Compound; Symmetry; Method; Result
MnGa4O8; #12; r2SCAN, with HSE06's ε∞; maximum zone-center phonon frequency with LO-TO splitting 810 cm⁻¹
Tl2MnSnTe4; #121; r2SCAN, with PBEsol+U's ε∞; maximum zone-center phonon frequency with LO-TO splitting 200 cm⁻¹
Mg3IrO6; R-3; r2SCAN, with HSE06's ε∞; "maximum zone-center phonon frequency with LO-TO splitting 786 cm⁻¹; static birefringence Δn(0) 0.557"
Na2LiMn(CO3)(PO4); #1; r2SCAN+U, with HSE06's ε∞; maximum zone-center phonon frequency with LO-TO splitting 1562 cm⁻¹
manganese(II) tungstate (MnWO4); #13; r2SCAN+U, with HSE06's ε∞; "maximum zone-center phonon frequency with LO-TO splitting 887 cm⁻¹; static birefringence Δn(0) 0.803"
MgNiP2O7; #5; r2SCAN+U, with HSE06's ε∞; maximum zone-center phonon frequency with LO-TO splitting 1242 cm⁻¹
tephroite (manganese(II) orthosilicate); -; r2SCAN+U, with HSE06's ε∞; "maximum zone-center phonon frequency with LO-TO splitting 1027 cm⁻¹; static birefringence Δn(0) 0.289"
manganese orthotitanate (Mn2TiO4); #74; r2SCAN+U, with HSE06's ε∞; "maximum zone-center phonon frequency with LO-TO splitting 732 cm⁻¹; greatest of the three principal refractive indices 2.25"
Ca2FeNbO6; #14; r2SCAN, with HSE06's ε∞; maximum zone-center phonon frequency with LO-TO splitting 784 cm⁻¹
CuHgMn2O6; #12; r2SCAN+U, with HSE06's ε∞; "maximum zone-center phonon frequency with LO-TO splitting 717 cm⁻¹; static birefringence Δn(0) 1.03"
vanadium monoxide (VO); #59; r2SCAN, with HSE06's ε∞; maximum zone-center phonon frequency with LO-TO splitting 645 cm⁻¹
Mg4VO5; I4/m; r2SCAN+U, with HSE06's ε∞; "maximum zone-center phonon frequency with LO-TO splitting 705 cm⁻¹; greatest of the three principal refractive indices 1.85"